Simulation summary

* K12VO4(PO4)3 (Pm), no spin: r2SCAN meta-GGA density 2.64 g cm⁻³, cohesive energy (E<sub>coh</sub>) 4.59 eV/atom
* Re<sub>2</sub>W<sub>4</sub>B<sub>3</sub> (I4/mcm, No. 140): r2SCAN meta-GGA density 17.54 g cm⁻³, decomposition energy ΔE<sub>d</sub> (compound minus competing phases) 34 meV per atom, cohesive energy (E<sub>coh</sub>) 7.53 eV/atom, D(E<sub>F</sub>) 0.48 per eV per atom